Q: What does DFT-HSE06 give for Ta3Co7FeAl (P3m1)?
A: The N(E) within ~0.4 eV of EF is 0.432 states/eV per atom, the near-EF spin polarization is -14.07 % and the maximum local spin moment is 3.064 μ_B.